Within DFT-r2SCAN, AlGa2Mg (space group No. 123) is found to have an interband ε2 (3 eV) of 8.0 and an interband ε2 (5 eV) of 1.7. Within DFT-r2SCAN, PtSc2As (space group No. 38) is found to have an electrons per atom (filled shells, Sc 3d) of 1.8, a band centre from the Fermi level (filled shells, Sc 3d) of -2.83 eV, an electrons per atom (filled shells, Pt 5d) of 8.9, a band centre from the Fermi level (filled shells, Pt 5d) of -3.97 eV, an electrons per atom (filled shells, As 4s) of 1.6 and a band centre from the Fermi level (filled shells, As 4s) of -12.04 eV. Within DFT-r2SCAN, Na2TlCO7P (space group No. 11) is found to have an electron mass (along b) of 0.53 m_e, an electron mass (at 5° from the normal to the bc plane) of 0.75 m_e and an electron mass (at 5° from c) of 1.4 m_e. Within DFT-r2SCAN, Ta2RhCu (space group P4mm) is found to have a mean Bader charge (Ta) of 0.72 e, a mean Bader charge (Rh) of -0.98 e and a mean Bader charge (Cu) of -0.46 e. Within r2SCAN + SOC, Cs2HfCl5F (space group I4mm) is found to have a valence split off energy of 0.076 eV, a valence spin splitting of 0.00 meV and a conduction spin splitting of 0.00 meV. Pd2Au5Zn5 (space group C2/m) was studied in DFT-r2SCAN, where its energy of formation equals -0.3 eV per atom. AuPd8Fe2 (space group No. 12) was studied in r2SCAN + SOC, where its magnetic anisotropy constant equals 0.36 MJ/m³, its magnetic anisotropy energy equals 0.18 meV per magnetic atom, its magnetic anisotropy field equals 1.4 T, its magnetic hardness parameter equals 1.03, its bound on the energy product equals 84 kJ/m³ and its spin magnetisation equals 0.65 T. Ga2Pd2MgSc (space group No. 164) was studied in DFT-r2SCAN (remark: metallic, and in good metals electrons carry most of the heat), where its bulk over shear modulus equals 2.63, its longitudinal sound speed equals 4.77 km/s, its transverse sound speed equals 2.40 km/s, its mean sound speed equals 2.69 km/s, its Debye temperature equals 313 K and its minimum lattice thermal conductivity equals 0.81 W/(m K). C12H20Cl2CuN4O12 (space group No. 2) was studied in r2SCAN+rVV10, where its other spins edge below the valence band top equals 0.52 eV and its other spins edge above the conduction band bottom equals 1.66 eV. Within r2SCAN+U, NpNaI6 (space group No. 148) is found to have a net moment of 0.0 μB per atom. Cu2Pd5Ni (space group No. 55) was studied in r2SCAN + SOC, where its orbital moments (spins along a, Ni) equals 0.068 μB and its orbital moments (spins along b, Ni) equals 0.073 μB. Within r2SCAN+rVV10, phosphorus trioxide (P2O3) (space group No. 4) is found to have a bulk over shear modulus of 1.29, a longitudinal sound speed of 4.40 km/s, a transverse sound speed of 2.72 km/s, a mean sound speed of 3.00 km/s, a Debye temperature of 370 K and a minimum lattice thermal conductivity of 0.94 W/(m K). lithium vanadium oxyfluoride (Li2VO2F) (space group No. 12) was studied in r2SCAN+U, where its electron mass (along a) equals 2.6 m_e, its electron mass (along b) equals 3.7 m_e and its electron mass (along c) equals 50 m_e. RuNi2W (space group No. 123) was studied in DFT-r2SCAN, where its volume equals 12 Å³ per atom. TiFe2Sr3O9 (space group No. 123) was studied in r2SCAN+U, where its colour CIELAB (L*) equals 51, its colour CIELAB (a*) equals 1, its colour CIELAB (b*) equals -14 and its colour CIELAB (C*) equals 14. LaRhPtIn2 (space group P4/nmm) was studied in DFT-r2SCAN, where its volume equals 22 Å³ per atom. CoBaGe (space group No. 129) was studied in r2SCAN+rVV10, where its states at the Fermi level per eV per atom of its element (Ba 5d) equals 0.61, its states at the Fermi level per eV per atom of its element (Co 3d) equals 0.41, its states at the Fermi level per eV per atom of its element (Ge 4s) equals 0.015 and its states at the Fermi level per eV per atom of its element (Ge 4p) equals 0.22. Bi2In8Rh (space group No. 8) was studied in DFT-r2SCAN, where its mean Bader charge (Rh) equals -0.95 e, its mean Bader charge (In) equals 0.19 e and its mean Bader charge (Bi) equals -0.27 e. Within DFT-r2SCAN, Co14RhIr (space group P4/mmm) is found to have a magnetisation of 1.82 T and a spin polarisation at Fermi level of -57 %. Within DFT-HSE06, Tl4MoF7 (space group C2/m) is found to have a theoretical least direct gap of 2.91 eV. Within DFT-r2SCAN, HfBa2O2S2 (space group No. 139) is found to have a nearest neighbours (Hf–O) of 2.16 Å, a nearest neighbours (Hf–S) of 2.57 Å and a nearest neighbours (Ba–O) of 3.00 Å. C11H5N3O4 (space group No. 2) was studied in r2SCAN+rVV10, where its electron density of states mass equals 5.6 m_e, its effective density of conduction states at 300 K equals 3.3e+20 per cm³, its distance to the next conduction band equals 0.12 eV, its hole mass equals 10 m_e, its hole density of states mass equals 11 m_e and its effective density of valence states at 300 K equals 9.2e+20 per cm³. Mn5Si2 (space group P41212) was studied in DFT-r2SCAN, where its theoretical band gap equals 0.0 eV. Within DFT-r2SCAN, Ag12Sr (space group No. 139) is found to have an energy of formation of -0.1 eV per atom.